DFT results

Calculations on Pb6S5Se (space group C2/m) (+1.6% uniaxial strain along [100], other dimensions held) with M06-SX yield a computed smallest direct gap of 0.980 eV. Calculations on TlIrNbLi (space group F-43m, no. 216) (on the lattice of LiNbIrAl) with HSE12 yield a computed smallest direct gap of 1.899 eV and a hole mass (harmonic mean over directions) of 0.274 m_e.